r2SCAN meta-GGA predicts that an O atom (bonded to 2 In, 1 Ga and 1 Zn; 3.17 Å from the defect) (the lower in coupling of 2 such) at an O vacancy (charge +2; the missing O was bonded to 2 Ga and 1 Zn; nearest metals Zn at 2.3 Å, Ga at 2.5 Å, Ga at 2.7 Å, In at 3.3 Å and Ga at 3.8 Å) in a-InGaZnO4 at a low density of 5.24 g/cm³ (remark: such values missed their lab check; a learned potential made the glass; includes a lasting rearrangement of the glass) has a ¹⁷O quadrupolar coupling constant C_Q of -3.35 MHz and a quadrupolar asymmetry of 0.56.
PBE0-D3(BJ)//ωB97X-D3(BJ) predicts that the gas-phase ion-pair formation e⁻ + Si(OH)(OEt)3 → Si(OEt)3⁺ + OH⁻ + e⁻ (remark: not checked against measurements) has a thermodynamic energy threshold E_thr at 0 K of 9.94 eV.
RPBE//rev-vdW-DF2 gives F loss from SiHF3* to give SiHF2* and F* on the Si-terminated (10-11) facet of hexagonal-phase MoSi2 an energy barrier for the surface reaction from the adsorbed initial state of 1.23 eV and a transition-state energy relative to the gas-phase reactant of 1.30 eV.
r2SCAN with half a core hole predicts that an O atom (neighbours Ga at 1.86 Å (which has 3 O), Ga at 1.89 Å (5 O), Zn at 1.93 Å (4 O); 2.48 Å from the defect) at an O vacancy (charge 0; the missing O was bonded to 2 Ga and 1 Zn; nearest metals Ga at 1.5 Å, Ga at 1.6 Å, Zn at 2.1 Å, Zn at 3.4 Å and Ga at 3.5 Å) in amorphous In-Ga-Zn oxide (In:Ga:Zn = 1:2:1) (1 eV broadening, energy scale calibrated to ZnO's measured peak) (remark: not checked against measurements; a learned potential made the glass) has a peak absorption cross section at the oxygen K edge (1st peak out of 4) of 1.04 Mb, a cross section at the 2nd of 4 maxima in the O K-edge NEXAFS of 0.82 Mb, a photoabsorption cross-section σ at the 3rd of 4 O K-edge peaks of 0.92 Mb and an O K-edge XAS peak cross-section (peak 4 of 4) of 0.71 Mb.
harmonic transition-state theory on rev-vdW-DF2 predicts that CHC* dissociation to CH* + C* over the Si-terminated C54-TiSi2(111) slab (remark: this method missed its lab check on barriers; the surface itself rearranges) has a log10 of the rate constant of the forward reaction in s⁻¹ at 200 °C of 4.4, a log10 of the rate constant of the forward reaction in s⁻¹ at 300 °C of 6.0, a log10 of the rate constant of the forward reaction in s⁻¹ at 400 °C of 7.1 and a log10 of the site-normalized backward rate constant in s⁻¹ at unit coverages, 300 °C of 3.3.
r2SCAN+rVV10 predicts that a 2-atom cobalt nucleus on clean θ-TaN(0001) (Ta-terminated) (lowest-energy isomer identified, without surface reaction) (remark: this method missed its lab check; the program warned about an electronic state; the slab's magnetism may be an artefact; its magnetic state differs between methods) has an energy released per atom when isolated adatoms aggregate into the cluster (positive if exothermic) of -0.05 eV, a reaction energy for cluster(N) → cluster(N−1) + isolated adatom, all adsorbed of -0.10 eV and a mean adsorption energy per atom relative to free atoms (positive = exothermic) of 4.74 eV.
r2SCAN+rVV10 predicts that H2S adsorbed on Si0.5Ge0.5(100)-(2×1), with one Cl on each dimer atom (coverage 0.82 per nm², intact) (remark: one random arrangement of the alloy) has a minimum non-bonding separation of adsorbate S from surface Cl of 3.70 Å and a largest change in S-H bond length on adsorption of 0.001 Å.
PBE0-D3(BJ)//ωB97X-D3(BJ) gives the loss of Cl⁻ from ReCl5 on gas-phase electron attachment to leave neutral ReCl4 (remark: not checked against measurements) a thermodynamic energy threshold E_thr at 0 K of -0.81 eV.
B3LYP-D4/C-PCM with no outer waters gives aqueous [Zn(C2H6O7P2)(H2O)4] (octahedral, singlet, ligand bound by 2 phosphoryl O, protonated at alcohol O and phosphoryl O ×2; ligand, in any protonation state: 1-hydroxyethane-1,1-diphosphonate) a shortest bond length from Zn to the ligand's phosphoryl O of 2.084 Å, a longest bond length from Zn to the ligand's phosphoryl O of 2.093 Å, a shortest Zn–OH2 bond length of 2.145 Å and a length of the longest zinc–water bond of 2.155 Å.
RPBE + defect scattering theory predicts that boron substituting for aluminum in cubic AlNi (Pm-3m) (remark: not checked against measurements; may not be converged with the cell's size) has a dilute-limit defect resistivity per at.% of 3.19 μΩ cm per at.%.
HSE06 on r2SCAN+rVV10 geometries gives the 180° domain wall parallel to (21-30) in AgI (wurtzite, P6_3mc) (IDB* wall with one kink per 2.5 unit cells, moving by kink propagation) (remark: not checked against measurements; a lower form on the path isn't counted) a wall energy of 85.5 mJ/m².
ωB97M-V//r2SCAN+rVV10 predicts that the reaction C3H7Cl2Si* + H2 → C3H8Cl2Si + H* at a full inhibitor layer of trichloro(propyl)silane (bound by Si(nPr)Cl3 + H* → SiC3H7Cl2* + HCl; 2.7 per nm²) on a-Al2O3 with a surface OH coverage of 7.2 per nm² (surface cell area 1.11 nm²) (remark: r2SCAN+rVV10 missed its lab check on layers' densities and losses; a higher saddle may lie on the way; one patch of a glass that a learned potential made; other bonds change too; the slab has a lower form) has an activation barrier from the adsorbed state of 2.19 eV and a transition-state energy referenced to the reactants at infinite separation of 2.04 eV.
r2SCAN with spin–orbit coupling + Boltzmann transport with a constant mean free path gives ScAuGe (P63mc) (r2SCAN structure) (remark: not checked against measurements; its Fermi surface is small, so slight doping could change this greatly) a Δρ⊥/ρ0 (orbital, averaged over three axes, Bλ = 100 T·nm) of 1.3 %, a Δρ⊥/ρ0 (orbital, averaged over three axes, Bλ = 1000 T·nm) of 65 %, a longitudinal Lorentz-force magnetoresistance Δρ/ρ0 (three-axis mean, B × mean free path = 100 T nm) of 0.21 % and a longitudinal Lorentz-force magnetoresistance Δρ/ρ0 (three-axis mean, B × mean free path = 1000 T nm) of 6.4 %.
rev-vdW-DF2 with HSE06 band edges gives nitrogen substituting for tellurium in 2H-MoTe2 (P63/mmc) (each chemical potential set to the energy per atom of the pure element) (remark: not checked against measurements) a defect formation energy E^f for a mid-gap Fermi level of 0.86 eV and a favoured charge state with the Fermi energy at the middle of the band gap of -1 e.
rev-vdW-DF2 gives an ordered monolayer of the thiol C2H6S (R-SH → RS* + ½ H2, R = ethyl) on pristine (111) facet of Au (packing density 5.49 molecules/nm², 2 per supercell) (remark: not checked against measurements; without the herringbone reconstruction) a work function of the bare surface of 5.48 eV.
DD-PBE0 on HSE06 geometries predicts that a pair made of carbon substituting for nitrogen and the hydrogen interstitial in wurtzite AlN (P63mc) (charge -1, spin 1/2, about Cs symmetry, nucleus: Al with 3 N at 1.90 to 1.92 Å and 1 C at 1.92 Å, 3.64 Å from the atom with the most spin) (remark: this charge is never the stable one) has a ²⁷Al CQ of -5.37 MHz and an atomic spin population (Voronoi partitioning) of 0.066 electrons.